DFT results

Task: estimate the r²SCAN+rVV10 result for Nb2Te3 in C2/m (at 300 K).
Answer: phonon frequency below which 50% of the heat is carried for a grain size of 100 nm 52 cm^-1 and phonon frequency below which 90% of the heat is carried for a grain size of 100 nm 111 cm^-1

Q: What does r²SCAN+rVV10 give for orthorhombic BaSrZnP₂ in Cmc2₁, orthorhombic (600 K)?
A: The phonon frequency below which 50% of the heat is carried for a grain size of 100 nm is 46 cm^-1 and the phonon frequency below which 90% of the heat is carried for a grain size of 100 nm is 147 cm^-1.

Task: estimate the r2SCAN result for hexagonal calcium monophosphide (CaP) in P6̄2m, hexagonal (300 K).
Answer: phonon frequency below which 50% of the heat is carried for a grain size of 100 nm 118 cm^-1 and phonon frequency below which 90% of the heat is carried for a grain size of 100 nm 210 cm^-1

Task: estimate the r²SCAN+U result for CaMn2O4 in Pbcm (at 300 K).
Answer: phonon frequency below which 50% of the heat is carried for a grain size of 100 nm 116 cm^-1 and phonon frequency below which 90% of the heat is carried for a grain size of 100 nm 456 cm^-1

Q: What does r²SCAN+U give for monoclinic Ca₂CoNbO₆ in P2₁/c, monoclinic (300 K)?
A: The phonon frequency below which 50% of the heat is carried for a grain size of 100 nm is 100 cm^-1 and the phonon frequency below which 90% of the heat is carried for a grain size of 100 nm is 313 cm^-1.

Task: estimate the r2SCAN result for monoclinic EuTiO₃Cl in C2/m, monoclinic (600 K).
Answer: phonon frequency below which 50% of the heat is carried for a grain size of 100 nm 70 cm^-1 and phonon frequency below which 90% of the heat is carried for a grain size of 100 nm 335 cm^-1

Q: What does r2SCAN give for monoclinic scandium(III) sulfide (Sc₂S₃) in C2/c, monoclinic (300 K)?
A: The phonon frequency below which 50% of the heat is carried for a grain size of 100 nm is 82 cm^-1 and the phonon frequency below which 90% of the heat is carried for a grain size of 100 nm is 215 cm^-1.

Q: What does r²SCAN+rVV10 give for trigonal WMoTe₂Se₂ in P3m1, trigonal (600 K)?
A: The phonon frequency below which 50% of the heat is carried for a grain size of 100 nm is 65 cm^-1 and the phonon frequency below which 90% of the heat is carried for a grain size of 100 nm is 112 cm^-1.

Task: estimate the r2SCAN result for monoclinic SnSiO₃ in P2/c, monoclinic (600 K).
Answer: phonon frequency below which 50% of the heat is carried for a grain size of 100 nm 48 cm^-1 and phonon frequency below which 90% of the heat is carried for a grain size of 100 nm 500 cm^-1

Q: What does r2SCAN give for orthorhombic Zr₂Te in Pnma, orthorhombic (600 K)?
A: The phonon frequency below which 50% of the heat is carried for a grain size of 100 nm is 60 cm^-1 and the phonon frequency below which 90% of the heat is carried for a grain size of 100 nm is 127 cm^-1.

Task: estimate the r2SCAN result for monoclinic PtIn in C2/m, monoclinic (300 K).
Answer: phonon frequency below which 50% of the heat is carried for a grain size of 100 nm 37 cm^-1 and phonon frequency below which 90% of the heat is carried for a grain size of 100 nm 92 cm^-1

Q: What does r2SCAN give for orthorhombic ZnScCrS₄ in Imma, orthorhombic (600 K)?
A: The phonon frequency below which 50% of the heat is carried for a grain size of 100 nm is 67 cm^-1 and the phonon frequency below which 90% of the heat is carried for a grain size of 100 nm is 178 cm^-1.

Task: estimate the r2SCAN result for half-Heusler HfRhBi (600 K).
Answer: phonon frequency below which 50% of the heat is carried for a grain size of 100 nm 71 cm^-1 and phonon frequency below which 90% of the heat is carried for a grain size of 100 nm 128 cm^-1

Q: What does r2SCAN give for monoclinic Sr₂PtRuO₆ in C2/m, monoclinic (600 K)?
A: The phonon frequency below which 50% of the heat is carried for a grain size of 100 nm is 63 cm^-1 and the phonon frequency below which 90% of the heat is carried for a grain size of 100 nm is 197 cm^-1.

Q: What does r2SCAN give for Gd3ONSe2 in C2/m (at 600 K)?
A: The phonon frequency below which 50% of the heat is carried for a grain size of 100 nm is 61 cm^-1 and the phonon frequency below which 90% of the heat is carried for a grain size of 100 nm is 163 cm^-1.

Q: What does r²SCAN+U give for monoclinic AgMnO₂ in C2/m, monoclinic (300 K)?
A: The phonon frequency below which 50% of the heat is carried for a grain size of 100 nm is 118 cm^-1 and the phonon frequency below which 90% of the heat is carried for a grain size of 100 nm is 317 cm^-1.